Ta₃Mo₅(100) (space group I4/mmm, tetragonal), 6.7 Å thick
functional: DFT (PBEsol)
vacuum work function: 4.8 eV

Tl₂O₆BrCl (space group R3m, rhombohedral)
functional: rVV10
remark: doubtful: it includes the strain energy of another functional's geometry
energy relative to the composition-weighted average of TlO₃Cl and TlO₃Br in their R3m forms: 5.250 meV per atom

RbScSe₂O₆ (space group P6₃mc, hexagonal), chlorine incorporated on the oxygen sublattice (Cl(O)) (4-fold site), substitution level 1/24
functional: HSE06 hybrid DFT
energy of substitution: 1.7 eV

Ag₂In₂GeO₆(110) (space group C2/m, monoclinic), 9.4 Å thick
functional: DFT-LDA
IP: 5.3 eV

Fe3As (space group P63/mmc), (0001) surface, 8.4 Å film
functional: MACE-MPA-0 (machine-learned potential)
surface formation energy: 1.0 J m⁻²

Ti₂MoGe₆ (space group C222, orthorhombic)
functional: vdW-DF3-opt2
N(E) within ~0.4 eV of E_F: 0.377 states/eV per atom

Ta₄NbMo₃ (space group Pmmm, orthorhombic), neutral tantalum-on-niobium antisite (Ta(Nb)), 32-site supercell, all Δμ = 0 relative to the elemental phases
functional: r2SCAN+SOC
ΔE_f: 0.0 eV

La₂Ir(10-10) (space group P-3m1, trigonal), 10.9 Å thick
functional: rev-vdW-DF2
vacuum work function: 2.9 eV

rhodium triarsenide (RhAs₃) (space group Im-3, cubic), iron incorporated on the rhodium sublattice (Fe(Rh)), substitution level 1/8
functional: rVV10
energy of substitution: 1.0 eV

silver aluminum sulfide (AgAlS₂) (space group P3m1, trigonal), bismuth incorporated on the silver sublattice (Bi(Ag)), substitution level 1/9
functional: evGW@r2SCAN
calculated energy gap between occupied and unoccupied states: 0.895 eV

ordered MoS₁.₂₅Te₀.₇₅ (space group Pm, monoclinic), neutral tellurium-on-sulfur antisite (Te(S)) (site 5 of 5), cell size N_atoms = 24
functional: HSE06+D3(BJ)
calculated maximum gap around the Fermi energy: 1.165 eV
calculated energy gap between occupied and unoccupied states: 1.165 eV

TaNbGe (space group Pnma, orthorhombic)
functional: HSE06 hybrid DFT
N(E) within ~0.4 eV of E_F: 0.296 states/eV per atom